Computed values

At the r2SCAN+rVV10 level, a β-Ga2O3(010) slab in vacuum (7 cation layers, bulk space group C2/m) (Miller indices referred to a 12.2 × 3.0 × 5.8 Å cell, clean surface) (remark: the same calculation in HSE06 missed its lab check; the k-mesh can miss a band edge) shows an ionisation energy (from the bulk band edge, mean of both faces) of 8.46 eV.
At the HSE06 on r2SCAN+rVV10 geometries level, a vacuum-separated Hf0.5Zr0.5O2 (110) slab containing 2 cation planes and constructed from the tetragonal structure (space group P42/nmc) (Miller indices w.r.t. a = 3.6, b = 3.6, c = 5.2 Å, alternating Hf/Zr planes, free in-plane lattice, areas normalized to the unrelaxed cut, clean) (remark: not checked against measurements; the film left that phase as it relaxed, and what it became depends on the search; the k-mesh can miss a band edge) shows an ionisation energy (mean of both faces) of 9.44 eV, an electron affinity (mean of both faces) of 2.97 eV and a computed band gap (counting any surface states) of 6.47 eV.
At the one-shot HSE06 on r2SCAN+rVV10 orbitals and geometries level, a free-standing ZrO2 slab (parent phase: polar orthorhombic Pca21, orientation: (100), cation layers: 6) (spontaneous polarization along c, 1×2 cell, bare surfaces, co-doped with 1 La (on Zr) and 1 F (on O) per 51 Å², dopants in the subsurface (second) cation plane) (remark: not checked against measurements; the k-mesh can miss a band edge) shows an ionisation energy (face near the dopants) of 8.90 eV, an ionisation energy (far face) of 8.35 eV, an electron affinity (face near the dopants) of 3.67 eV, an electron affinity (far face) of 3.12 eV and a computed band gap (counting any surface states) of 5.22 eV.
According to r2SCAN+rVV10, an unsupported (011) thin film of polar orthorhombic HfO2 (space group Pmn21) with a thickness of 5 metal-atom layers ((hkl) on the 3.4 × 5.1 × 3.8 Å cell, HF coverage of 1 per 43 Å² in-plane cell on each side, faces designated by the polarization before relaxation) (remark: not checked against measurements; the film left that phase as it relaxed, and what it became depends on the search; sensitive to the arrangement of H; the k-mesh can miss a band edge) has an ionisation energy (polarization's positive face) of 7.50 eV, an ionisation energy (polarization's negative face) of 7.63 eV, an electron affinity (polarization's positive face) of 2.78 eV, an electron affinity (polarization's negative face) of 2.91 eV and a computed band gap (counting any surface states) of 4.72 eV.